crystal & symmetry & case & method & result \\
\hline
monoclinic As1 P1 Si1 Zn1 & Cc & temperature: 300 & r2SCAN & largest principal value of the r2SCAN BTE lattice thermal conductivity tensor at 300 K 24.22 W/m·K; average lattice thermal conductivity κL at 300 K without isotope scattering (Boltzmann transport equation, r2SCAN) 23.05 W/m·K; four-phonon scattering rate of heat-carrying phonons normalized to their total rate at 300 K (Boltzmann equation, r2SCAN functional) 6.1 %; phonon mean free path at 50% cumulative lattice thermal conductivity at 300 K (BTE, r2SCAN) 393.8 nm; κL along a at 300 K (BTE, r2SCAN) 22.60 W/m·K; BTE-calculated b-direction phonon thermal conductivity κph at 300 K in r2SCAN 20.96 W/m·K \\
monoclinic Mo1 N6 Sc5 & C2/m & - & r2SCAN & volumetric mass density 5.05 g/cm^3; formation energy ΔEcp relative to the most competing phases 6 meV/atom \\
CaCr4C4 & I4/m & - & r2SCAN & net spin moment 0.33 μB/atom \\
orthorhombic Ge1 Mg2 Ni2 & Immm & - & r2SCAN, from the Fermi surface & mean intraband plasma frequency 5.47 eV \\
(010)-oriented orthorhombic Nb1 Te3 surface & Cmcm & - & r2SCAN+rVV10 & electron work function 5.01 eV \\
rhombohedral S1 Sn8 Te7 & R3m & - & r2SCAN+rVV10 & modulus of elasticity in shear 24 GPa; modulus of elasticity in tension 59 GPa \\
cubic Mn1 Pt7 & Fm3̄m & - & Meep, on r2SCAN & extinction ratio of the wire grid at 193 nm 14.9 dB; TM transmittance of the wire-grid polarizer at 193 nm 25 % \\
HfTi3O8 & P2/c & - & r2SCAN with independent particles and HSE06's gap, at 589 nm & refractive-index anisotropy Δn at 589 nm (when below the direct energy gap) 0.151; refractive index n at 589 nm (below the direct band gap) 2.37 \\